{"formula": "•Ge≡Ge3 defect near the GeO2/Ge(001) interface", "case": "1.5 Å into the Ge from interface 2, total charge 0, reaction: Ge• + NH3 → Ge-NH2 + H", "xc": "HISS", "remark": "one path at one site in one model; the bonds that change differ from those named; the released atom ends up bonded, not free; an end point may not be fully relaxed; may include a change elsewhere in the stack; not checked against measurements", "energy barrier from the initial state to the transition state [eV]": 1.36, "back-reaction barrier, Eb,rev [eV]": 1.33, "ΔE_rxn [eV]": 0.03}
{"formula": "O vacancy near the SiO2/4H-SiC interface on the polar basal-plane faces", "case": "0.4 Å into the amorphous SiO2 from interface 2, the C face, (000-1), of 4H-SiC against SiO2, total charge 0, reaction: Si-C + H2O → Si-OH + H-C", "xc": "DFT-r2SCAN", "remark": "one path at one site in one model; the top is that of the reactants' approach, before the bond breaks; not checked against measurements", "energy barrier from the initial state to the transition state [eV]": 0.22, "back-reaction barrier, Eb,rev [eV]": 3.13}
{"formula": "V_O near the a-Hf0.5Zr0.5O2/a-SiO2 interface", "case": "1.2 Å into the amorphous Hf0.5Zr0.5O2 from interface 1, total charge 0, reaction: the O vacancy + H2 → 2 H on its cations", "xc": "HISS", "remark": "one path at one site in one model; may include a change elsewhere in the stack; the start differs between HSE06 and r2SCAN; not checked against measurements", "energy barrier from the initial state to the transition state [eV]": 0.56, "ΔE_rxn [eV]": -1.61}
{"formula": "O vacancy near the SiO2/Si0.75Ge0.25(001) interface, with Si0.75Ge0.25 strained to Si", "case": "0.9 Å into the Si0.75Ge0.25 from interface 1, total charge 0, reaction: Si-Si + H2O → Si-OH + H-Si", "xc": "DFT-r2SCAN", "remark": "one path at one site in one model; the bonds that change differ from those named; the reactants have a lower arrangement; not checked against measurements", "energy barrier from the initial state to the transition state [eV]": 0.35, "ΔE_rxn [eV]": -1.15}
{"formula": "a regular Hf-O bond near the interface of HfO2 on Si(001)", "case": "1.7 Å into the amorphous HfO2 from interface 1, the upper (001) face of Si against HfO2, total charge 0, reaction: among the atoms of Hf-O + H2O, a step that breaks Si-O, Hf-O and O-H and forms Si-O, Si-O and O-H", "xc": "DFT-r2SCAN", "remark": "one path at one site in one model; a more direct path may be much lower; more than one step, with one saddle converged; not checked against measurements", "energy barrier from the initial state to the transition state [eV]": 1.52, "back-reaction barrier, Eb,rev [eV]": 0.09}
{"formula": "a Si dangling bond (backed by two Si and one O) near the interface of Al-doped HfO2/SiO2 on Si(001)", "case": "0.4 Å into the Si from interface 4, the lower (001) face of Si against SiO2, total charge 0, reaction: Si• + H2 → Si-H + H", "xc": "r²SCAN+rVV10", "remark": "one path at one site in one model; the released atom ends up bonded, not free; an end point may not be fully relaxed; more than one step, with one saddle converged; the path dips below its start; the reactants have a lower arrangement; the same calculation in HSE06 missed its lab check", "energy barrier from the initial state to the transition state [eV]": 0.76}
{"formula": "SiO2 on (001)-oriented Si (structure model 3)", "case": "Si dangling bond (backed by three Si, a centre of the Pb family) near the interface, 0.9 Å into the Si from interface 1, total charge 0, reaction: Si-H + HF → Si-F + H2", "xc": "HISS", "remark": "one path at one site in one model; not checked against measurements", "energy barrier from the initial state to the transition state [eV]": 1.77}
{"formula": "regular Al–Sn bond near the a-Al2O3/SnO(001) interface", "case": "0.7 Å into the SnO from interface 1, total charge 0, reaction: Al-Sn + HCl → Al-Cl + H-Sn", "xc": "HSE06+D3(BJ)", "remark": "one path at one site in one model; not checked against measurements", "energy barrier from the initial state to the transition state [eV]": 1.17, "back-reaction barrier, Eb,rev [eV]": 0.82, "ΔE_rxn [eV]": 0.35}
{"formula": "Si₂Ge≡Ge• centre near the SiO2/relaxed Si0.5Ge0.5(001) interface", "case": "0.9 Å into the Si0.5Ge0.5 from interface 1, total charge 0, reaction: Ge• + H2S → Ge-SH + H", "xc": "r²SCAN+rVV10", "remark": "one path at one site in one model; the released atom ends up bonded, not free; the top is that of the reactants' approach, before the bond breaks; not checked against measurements", "energy barrier from the initial state to the transition state [eV]": 0.66, "back-reaction barrier, Eb,rev [eV]": 0.36}
{"formula": "a Si dangling bond (backed by three C) near the interface of Al2O3 on 4H-SiC(0001)", "case": "0.8 Å into the 4H-SiC from interface 1, the Si face, (0001), of 4H-SiC against Al2O3, total charge 0, reaction: Si• + HCl → Si-Cl + H", "xc": "RPBE", "remark": "one path at one site in one model; the start was held apart, and is no minimum; a doubtful saddle; no saddle lies above both ends; not checked against measurements", "energy barrier from the initial state to the transition state [eV]": 0.00}
{"formula": "a Si dangling bond (backed by three Si) near the interface of Al2O3 on Si(001)", "case": "0.5 Å into the Si from interface 2, the lower (001) face of Si against Al2O3, total charge 0, reaction: Si-H → H in one of that atom's back bonds", "xc": "RPBE", "remark": "one path at one site in one model; the same calculation in HSE06 missed its lab check", "energy barrier from the initial state to the transition state [eV]": 1.54, "back-reaction barrier, Eb,rev [eV]": 0.25, "ΔE_rxn [eV]": 1.29}
{"formula": "ordinary near-interface As–As bond in Al2O3/GaAs(001) (As-terminated substrate)", "case": "1.5 Å into the GaAs from interface 2, the lower As-terminated (001) face of GaAs against Al2O3, total charge 0, reaction: among the atoms of As-As + H2, a step that breaks As-As, As-H, As-H, O-Al and Al-H and forms As-H, As-H and As-H", "xc": "DFT-HSE06", "remark": "one path at one site in one model; a more direct path may be much lower; an end point may not be fully relaxed; more than one step, with one saddle converged; not checked against measurements", "energy barrier from the initial state to the transition state [eV]": 0.93, "back-reaction barrier, Eb,rev [eV]": 1.23}